First-principles data

Boltzmann equation in the hybrid HSE06, with Zn's mass set to 40.1 run on ZnSn(BO3)2 in R-3, temperature: 300, mass of: Zn, mass: 40.1 finished: wave-like tunneling fraction of κL at 300 K from the HSE06 Boltzmann transport equation with one element's atomic mass altered = 3.08 %, 4ph share of the total scattering rate of heat-carrying phonons at 300 K (HSE06 phonon BTE, mass substitution on one element) = 5.8 %, median mean free path for heat conduction at 300 K from the phonon Boltzmann equation with HSE06 and a modified mass for one element = 35.3 nm, a-axis phonon thermal conductivity κph at T = 300 K from HSE06 Boltzmann transport with one element's mass artificially changed = 10.56 W/m-K, κph,b (300 K, HSE06 BTE, modified mass for one atomic species) = 10.56 W/m-K, κph parallel to c at 300 K from the Peierls–Boltzmann equation at the HSE06 level, with one element assigned a different mass = 7.13 W/m-K
Boltzmann equation in the hybrid HSE06, with Mg's mass set to 65.4 run on trigonal ZnMgSeS in P3m1, No. 156, temperature: 300, mass of: Mg, mass: 65.4 finished: wave-like tunneling fraction of κL at 300 K from the HSE06 Boltzmann transport equation with one element's atomic mass altered = 0.00 %, 4ph share of the total scattering rate of heat-carrying phonons at 300 K (HSE06 phonon BTE, mass substitution on one element) = 14.0 %, median mean free path for heat conduction at 300 K from the phonon Boltzmann equation with HSE06 and a modified mass for one element = 142.2 nm, a-axis phonon thermal conductivity κph at T = 300 K from HSE06 Boltzmann transport with one element's mass artificially changed = 17.16 W/m-K, κph,b (300 K, HSE06 BTE, modified mass for one atomic species) = 17.16 W/m-K, κph parallel to c at 300 K from the Peierls–Boltzmann equation at the HSE06 level, with one element assigned a different mass = 13.05 W/m-K
Boltzmann equation in the hybrid HSE06, with Si's mass set to 72.6 run on monoclinic Mo₂SiO₈ in P2/c, No. 13, temperature: 300, mass of: Si, mass: 72.6 finished: wave-like tunneling fraction of κL at 300 K from the HSE06 Boltzmann transport equation with one element's atomic mass altered = 7.01 %, 4ph share of the total scattering rate of heat-carrying phonons at 300 K (HSE06 phonon BTE, mass substitution on one element) = 3.0 %, median mean free path for heat conduction at 300 K from the phonon Boltzmann equation with HSE06 and a modified mass for one element = 51.1 nm, a-axis phonon thermal conductivity κph at T = 300 K from HSE06 Boltzmann transport with one element's mass artificially changed = 7.52 W/m-K, κph,b (300 K, HSE06 BTE, modified mass for one atomic species) = 6.48 W/m-K, κph parallel to c at 300 K from the Peierls–Boltzmann equation at the HSE06 level, with one element assigned a different mass = 9.69 W/m-K
Boltzmann equation in the hybrid HSE06, with Al's mass set to 114.8 run on alpha-aluminium trifluoride, temperature: 300, mass of: Al, mass: 114.8 finished: wave-like tunneling fraction of κL at 300 K from the HSE06 Boltzmann transport equation with one element's atomic mass altered = 3.10 %, 4ph share of the total scattering rate of heat-carrying phonons at 300 K (HSE06 phonon BTE, mass substitution on one element) = 8.5 %, median mean free path for heat conduction at 300 K from the phonon Boltzmann equation with HSE06 and a modified mass for one element = 12.6 nm, a-axis phonon thermal conductivity κph at T = 300 K from HSE06 Boltzmann transport with one element's mass artificially changed = 10.59 W/m-K, κph,b (300 K, HSE06 BTE, modified mass for one atomic species) = 10.59 W/m-K, κph parallel to c at 300 K from the Peierls–Boltzmann equation at the HSE06 level, with one element assigned a different mass = 13.14 W/m-K